DFT results

AlMo6Si in Pm-3, #200 was studied in LDA, where its density of states within about 0.2 eV of the Fermi energy equals 0.483 states/eV per atom.
WVZr in Imma, #74 was studied in PBE, where its density of states within about 0.2 eV of the Fermi energy equals 1.197 states/eV per atom.
Pd2TaZrSi4 in Pm, #6 was studied in PBEsol, where its density of states within about 0.2 eV of the Fermi energy equals 0.333 states/eV per atom.
ordered Mo0.5W0.5N in P-6m2, #187 (on the lattice of CrWN2) was studied in SCAN, where its density of states within about 0.2 eV of the Fermi energy equals 0.421 states/eV per atom and its mean Fermi speed equals 7.520 10⁵ m/s.
Within revTPSS, FeB4 in Pnnm, #58 is found to have a density of states within about 0.2 eV of the Fermi energy of 0.316 states/eV per atom.
In2MnSr in I4/mmm, #139 was studied in PBE (remark: not the ground state), where its density of states within about 0.2 eV of the Fermi energy equals 0.770 states/eV per atom, its spin polarization ratio near the Fermi energy equals -14.70 % and its max. atomic spin moment ms equals 3.789 Bohr magnetons.
Within PBEsol, ordered Hf0.75Zr0.25C in R-3m, #166 is found to have a density of states within about 0.2 eV of the Fermi energy of 0.146 states/eV per atom.
HgIr4Mn2Ge in R-3m, #166 (+3% biaxial strain in the (0001) plane) was studied in LDA, where its density of states within about 0.2 eV of the Fermi energy equals 0.651 states/eV per atom, its spin polarization ratio near the Fermi energy equals 85.28 % and its max. atomic spin moment ms equals 3.382 Bohr magnetons.
Within PW91, MoRu in P4/mmm is found to have a density of states within about 0.2 eV of the Fermi energy of 1.093 states/eV per atom and a mean Fermi speed of 5.894 10⁵ m/s.
AgNiAsBr in R3m (at 6 GPa) was studied in PBEsol, where its density of states within about 0.2 eV of the Fermi energy equals 0.596 states/eV per atom and its mean Fermi speed equals 3.555 10⁵ m/s.
TiLaO2S in P4/mmm, #123 (at 4 GPa) was studied in PBE, where its density of states within about 0.2 eV of the Fermi energy equals 0.378 states/eV per atom.
Within PBEsol, GaSb in I-4m2 (at 1.5 GPa) is found to have a density of states within about 0.2 eV of the Fermi energy of 0.372 states/eV per atom and a mean Fermi speed of 12.47 10⁵ m/s.
stannite-type SnFeCu2Se4 was studied in LDA, where its density of states within about 0.2 eV of the Fermi energy equals 0.471 states/eV per atom, its spin polarization ratio near the Fermi energy equals -33.35 % and its max. atomic spin moment ms equals 2.959 Bohr magnetons.
Within r²SCAN, NbMoAl6 in P4/mmm (at 16 GPa) is found to have a density of states within about 0.2 eV of the Fermi energy of 0.363 states/eV per atom.
Within r²SCAN, ordered Ta0.5Nb0.5Ru in P4/mmm, #123 is found to have a density of states within about 0.2 eV of the Fermi energy of 0.812 states/eV per atom and a mean Fermi speed of 4.187 10⁵ m/s.
PbAuO2 in P63/mmc, #194 (+1.6% uniaxial strain along [0001], other dimensions held) was studied in PBE, where its density of states within about 0.2 eV of the Fermi energy equals 0.378 states/eV per atom, its energy relative to the unstrained structure equals 2.713 meV atom⁻¹ and its axial stress under uniaxial loading (tensile positive) equals 2.873 GPa.